monoclinic RuCo2Ni2 (No. 12) / PET-OMat-S (machine-learned potential) / lowest optical phonon frequency at Γ (imaginary shown as negative): 139.0 cm⁻¹
rhombohedral InRhF6 (No. 148) / DFT-LDA / lowest optical phonon frequency at Γ (imaginary shown as negative): 154.2 cm⁻¹
Mg8Ag6AlSn (I4/mmm) / PET-OMAD-S (machine-learned potential) (remark: doubtful: it relaxed to a cell whose proportions differ from the given one's by over 8%) / lowest optical phonon frequency at Γ (imaginary shown as negative): 53.95 cm⁻¹
orthorhombic YScAlN3 (No. 44) / PET-OMAD-S+D3(BJ) (machine-learned potential) / lowest optical phonon frequency at Γ (imaginary shown as negative): -200.4 cm⁻¹